Simulation summary

* Al2O3(0001) (α phase, clean surface), ordered monolayer of the alcohol C4H10O (R-OH → RO* + H*, R = butyl, H* on a surface anion): optB88-vdW on rev-vdW-DF2 geometries (remark: not checked against measurements; a small difference, which magnifies errors; at one density or more, protons moved, so the layer isn't quite the equation's product; at one density or more, a surface atom has sunk, which raises the work function, and another form may be as low) reaction energy per added molecule (on going from 2.56 to 3.41 per nm², negative if favourable) -2.0 eV, reaction energy per added molecule (on going from 3.41 to 5.11 per nm², negative if favourable) -1.9 eV
* bare Mo(110), inhibitor layer of butanethiol (bound by BuSH → C4H9S* + ½ H2), 1.54 nm² cell: optB88-vdW//r2SCAN+rVV10 (remark: r2SCAN+rVV10 missed its lab check on layers' densities and losses) reaction energy per added molecule (from 3.9 to 4.6 per nm²) -2.59 eV, reaction energy per added molecule (from 4.6 to 5.2 per nm²) -1.98 eV, reaction energy per added molecule (from 5.2 to 5.9 per nm²) -2.44 eV, reaction energy per added molecule (from 5.9 to 6.5 per nm²) 0.24 eV
* pristine TiN(100), inhibitor layer of methanesulfonic acid (bound by MeSO3H → CH3SO3* + ½ H2), 1.78 nm² cell: optB88-vdW//r2SCAN+rVV10 (remark: r2SCAN+rVV10 missed its lab check on layers' densities and losses) reaction energy per added molecule (from 3.9 to 4.5 per nm²) -2.75 eV, reaction energy per added molecule (from 4.5 to 5 per nm²) -2.66 eV, reaction energy per added molecule (from 5 to 5.6 per nm²) -2.75 eV
* bare Ru(0001) surface, inhibitor layer of pivalic acid (bound by tBuCOOH → C5H9O2* + ½ H2), 1.57 nm² cell: r2SCAN+rVV10 (remark: this method missed its lab check on layers' densities and losses) reaction energy per added molecule (from 0 to 0.6 per nm²) -1.71 eV, reaction energy per added molecule (from 0.6 to 1.3 per nm²) -1.77 eV, reaction energy per added molecule (from 1.3 to 1.9 per nm²) -1.74 eV, reaction energy per added molecule (from 1.9 to 2.5 per nm²) -1.71 eV, reaction energy per added molecule (from 2.5 to 3.2 per nm²) -1.66 eV, reaction energy per added molecule (from 3.2 to 3.8 per nm²) -1.01 eV
* pristine Co(0001), ordered monolayer of the carboxylic acid C5H10O2 (R-COOH → RCOO* + ½ H2, R = butyl): optB88-vdW on rev-vdW-DF2 geometries (remark: not checked against measurements; a small difference, which magnifies errors) reaction energy per added molecule (on going from 3.81 to 4.76 per nm², negative if favourable) -1.7 eV, reaction energy per added molecule (on going from 4.76 to 5.44 per nm², negative if favourable) -1.0 eV
* clean monoclinic WO3(001), ordered monolayer of the thiol C6H5F9S (R-SH → RS* + H*, R = 1H,1H,2H,2H-perfluorohexyl, H* on a surface anion): BEEF-vdW on rev-vdW-DF2 geometries (remark: not checked against measurements; a small difference, which magnifies errors; at one density or more, protons moved, so the layer isn't quite the equation's product) reaction energy per added molecule (on going from 1.84 to 3.69 per nm², negative if favourable) -1.2 eV
* bare anatase TiO2(101), ordered monolayer of the phosphonic acid C12H27O3P (R-PO(OH)2 → RPO3H* + H*, R = dodecyl, H* on a surface anion): BEEF-vdW on rev-vdW-DF2 geometries (remark: not checked against measurements; a small difference, which magnifies errors) reaction energy per added molecule (on going from 2.58 to 3.45 per nm², negative if favourable) -2.3 eV
* pristine Ta(110), ordered monolayer of the thiol C6H6S (R-SH → RS* + ½ H2, R = phenyl): rev-vdW-DF2 (remark: not checked against measurements; a small difference, which magnifies errors) reaction energy per added molecule (on going from 4.35 to 5.21 per nm², negative if favourable) -2.0 eV
* bare Cu(111), inhibitor layer of benzenethiol (bound by PhSH → C6H5S* + ½ H2), 1.48 nm² cell: r2SCAN+rVV10 (remark: this method missed its lab check on layers' densities and losses) reaction energy per added molecule (from 0 to 0.7 per nm²) -1.88 eV, reaction energy per added molecule (from 0.7 to 1.3 per nm²) -1.78 eV, reaction energy per added molecule (from 1.3 to 2 per nm²) -1.86 eV, reaction energy per added molecule (from 2 to 2.7 per nm²) -1.68 eV, reaction energy per added molecule (from 2.7 to 3.4 per nm²) -1.22 eV, reaction energy per added molecule (from 3.4 to 4 per nm²) -1.31 eV
* clean Cu2O(111), ordered monolayer of the thiol C2H6S (R-SH → RS* + H*, R = ethyl, H* on a surface anion): optB88-vdW on rev-vdW-DF2 geometries (remark: not checked against measurements; a non-stoichiometric surface may be more stable; a small difference, which magnifies errors; at one density or more, the molecules pull a cation off the surface, and may etch it; at one density or more, includes a rearrangement of the surface) reaction energy per added molecule (on going from 3.23 to 4.84 per nm², negative if favourable) -1.9 eV
* a-HfO2 with a surface OH coverage of 6.7 per nm², inhibitor layer of pinacolborane (bound by HBpin + H* → BC6H12O2* + H2), 1.19 nm² cell: ωB97M-V//r2SCAN+rVV10 (remark: r2SCAN+rVV10 missed its lab check on layers' densities and losses; one patch of a glass that a learned potential made; sensitive to the site) reaction energy per added molecule (from 0 to 0.8 per nm²) -1.90 eV, reaction energy per added molecule (from 0.8 to 1.7 per nm²) -1.62 eV, reaction energy per added molecule (from 1.7 to 2.5 per nm²) -1.54 eV
* a-Ta2O5 with a surface OH coverage of 4.7 per nm², inhibitor layer of (dimethylamino)trimethylsilane (bound by SiMe3(NMe2) + H* → SiC3H9* + C2H7N), 1.27 nm² cell: r2SCAN+rVV10 (remark: this method missed its lab check on layers' densities and losses; one patch of a glass that a learned potential made; the slab has a lower form) reaction energy per added molecule (from 0 to 0.8 per nm²) -1.20 eV, reaction energy per added molecule (from 0.8 to 1.6 per nm²) -1.13 eV, reaction energy per added molecule (from 1.6 to 2.4 per nm²) -1.11 eV, reaction energy per added molecule (from 2.4 to 3.1 per nm²) -1.12 eV, reaction energy per added molecule (from 3.1 to 3.9 per nm²) -0.59 eV, reaction energy per added molecule (from 3.9 to 4.7 per nm²) 1.77 eV